According to rVV10, VSnSSe3 (No. 8) (remark: doubtful: it relaxed to a cell whose proportions differ from the given one's by over 8%) has a calculated energy gap of 0.00 eV. At the AM05 level, LaAgPt2Al2 (No. 66) shows a volume per atom of 18.4 A^3/atom. According to DFT (PBEsol), Hf6NiGa2 (P-62m) has a volume per atom of 18.7 A^3/atom. At the MACE-MPA-0 (machine-learned potential) level, Ba2Sr7CaMg2 (No. 107) shows a heat of formation of -0.01 eV atom⁻¹. According to SCAN, Cu2GeSSe2 (No. 36) has a calculated Eg (direct) of 0.217 eV. According to PBEsol+D3, NaLiZn2I6 (Cm) has an electron effective mass m* of 0.34 m_0. According to r2SCAN meta-GGA, Nb3Ga (No. 59) has a N(E) within ~0.2 eV of EF of 0.751 states/eV per atom. According to SOGGA, BaFe2C2 (No. 139) has a wavenumber of the lowest-lying optical phonon at the Brillouin zone centre (negative if imaginary) of 94.52 cm⁻¹. At the DFT (PBEsol) level, Al6C3Te2S (No. 5) shows a heat of formation of -0.16 eV atom⁻¹. At the r2SCAN meta-GGA level, Cs3RbTe2 (No. 115) (-0.75% biaxial strain in the (001) plane) shows an out-of-plane strain ε⊥ for the (001) orientation of 0.699 %. At the N12 level, SnZn4Se4Te (R3m) (remark: doubtful: it includes the strain energy of another functional's geometry) shows a heat of formation of -0.36 eV atom⁻¹. According to r2SCAN meta-GGA, RbScTe2 (No. 194) (+0.8% biaxial strain in the (0001) plane) (remark: without LO-TO splitting) has a maximum zone-center phonon frequency (no LO-TO splitting) of 240 cm⁻¹. According to HSEsol, ZnTiO3 (No. 2) (-1% biaxial strain in the (001) plane) has a calculated energy gap of 4.90 eV. When unstrained ZnTiO3 (R-3) is measured, the band gap is 3.1 eV. According to DFT (PBEsol), Y2NbVO8 (No. 119) has a heat of formation of -3.15 eV atom⁻¹. At the DFT (PBEsol) level, TaNbAg (No. 129) shows a C33 of 251.7 GPa, a C44 of 46.40 GPa, a Drude plasma energy ħω_p averaged over directions of 4.866 eV, a free-carrier plasma energy in the ab plane of 4.942 eV, a c-axis Drude plasma frequency of 4.710 eV and a directionally averaged resistivity–mean free path product of 10.95 10⁻¹⁶ Ω m². At the r2SCAN meta-GGA level, Rb2LiIrI4Br2 (C2/m) shows a directional harmonic mean hole mass ⟨1/mh*⟩⁻¹ of 1.879 m_0, a maximum zone-centre vibrational frequency of the computational cell of 320.8 cm⁻¹ and an excess enthalpy over a mechanical mixture of P-3m1 Rb2LiIrBr6 and P-3m1 Rb2LiIrI6 of -2.433 meV per atom. At the HSE06+D3 level, InAlCl6 (No. 5) (+0.5% biaxial strain in the (001) plane) shows a wavenumber of the lowest-lying optical phonon at the Brillouin zone centre (negative if imaginary) of 83.94 cm⁻¹. According to HSE06 hybrid DFT, Ta3Mo3Al2C4 (No. 156) (remark: doubtful: it includes the strain energy of another functional's geometry) has a heat of formation of -0.27 eV atom⁻¹. At the DFT (PBEsol) level, Lu3HfPd4 (No. 8) (+1.6% uniaxial strain along [001]) shows a N(E) within ~0.2 eV of EF of 0.585 states/eV per atom, an E_strain of 1.519 meV per atom and a uniaxial tensile stress (negative in compression) of 1.443 GPa. According to HSE06 hybrid DFT, Y2Pt2Sn (Immm) has a wavenumber of the lowest-lying optical phonon at the Brillouin zone centre (negative if imaginary) of 73.57 cm⁻¹. According to HSE06 hybrid DFT, VRuIrGa (No. 216) (at 3 GPa) has a volume per atom of 13.3 A^3/atom. According to DFT (PBEsol), MnTe (No. 136) (remark: not the ground state) has a net magnetic moment μ of 2.45 μB/atom. At the r2SCAN meta-GGA level, Ni2GaSb (No. 187) shows a room-temperature resistivity of 8.8 micro-ohm cm. According to vdW-DF-C09, BaAu2Ga2 (I4/mmm) (+0.75% uniaxial strain along [001]) has a N(E) within ~0.2 eV of EF of 0.574 states/eV per atom. According to DFT-LDA, SrYGa4 (No. 216) has a N(E) within ~0.4 eV of EF of 0.478 states/eV per atom. According to OFR2, Fe2Co (I4/mmm) (at 8 GPa) has a N(E) within ~0.2 eV of EF of 0.476 states/eV per atom, a mean Fermi velocity ⟨vF⟩ of 4.747 10⁵ m/s, a degree of spin polarisation around EF of -43.66 % and a maximum local spin moment of 2.642 μ_B. According to DFT (PBEsol), SrRu2GeP (No. 107) has a heat of formation of -0.75 eV atom⁻¹. According to HSE06 hybrid DFT, MgZn5S4Te2 (No. 8) has a ⟨d⟩ from the Mg site to its 4 NNs of 2.470 Å. According to AFQMC, CsRbSi2H4 (P1) has an E_coh per atom of 2.727 eV atom⁻¹. According to r2SCAN meta-GGA, CaSe3 (No. 41) has a volume per atom of 26.3 A^3/atom. At the r2SCAN meta-GGA level, TbSH (No. 129) shows a heat of formation of -1.65 eV atom⁻¹. At the DD-r²SCANH+SOC level, MgLa2SiO6 (I4/m) (-1.2% biaxial strain in the (001) plane) shows a calculated Eg (direct) of 5.857 eV.